Computed values

[r2SCAN] ZrZnSi (space group Pnma): net magnetic moment μ = 0.00 Bohr magnetons per atom
[r2SCAN] Hf2Ta4Rh5Ir2Sb7 (space group P1), (1-10) surface (remark: may be polar): γ_surf = 1.75 J m-2
[HSE06] Ga₂MgN₂ (space group R3̄m, no. 166): computed electronic band gap = 2.35 eV
[PBEsol] Be₅Ca (space group P6/mmm, no. 191): average volume per atom = 11.6 Å3/atom